Computed values

Compound & Space group & Theory & Density [g/cm³] & Energy above competing phases [meV/atom] \\
\hline
vaterite-type BO$_{3}$Sm & C2/c & r2SCAN & 5.99 & -78 \\